First-principles data

Ti₅Al₂C₃ MAX phase, +2% uniaxial deformation along [11-20], cell otherwise fixed by HISS => calculated energy band gap 0.00 eV
Al2Te3 in I41md by PBEsol => volume per atom 34.5 Å3/atom
HgCdTe2 in R3m, on the lattice of PbCdTe2 by r²SCAN => nearest-neighbor distance averaged over all atoms 2.838 Å, mean bond length between the Hg site and its 4 nearest neighbours 3.007 Å
MgNa2SnSe4 in I-4 by PBEsol => elastic tensor component C44 11.12 GPa